Simulation summary

## 6-atom Zn cluster on H-passivated Si(111) with one H per surface Si atom, lowest form found, unreacted with the surface
HSE06+D3(BJ)//r2SCAN+rVV10 results
remark: the same calculation in r2SCAN+rVV10 missed its lab check; a larger cell may hold a lower, longer shape; rests on an intact structure that is metastable against reacting with the surface
island binding energy per atom with respect to well-separated adatoms (> 0 if bound): 0.16 eV
cohesive energy per atom of the adsorbed cluster, including its bonding to the surface, vs. free atoms (positive = bound): 0.41 eV
splitting energy into 4-atom + 2-atom adsorbed clusters: 0.40 eV